Crystal & Space group & Method & Bulk modulus B [GPa] \\
\hline
LaZnSi & P-6m2 & r2SCAN & 79 \\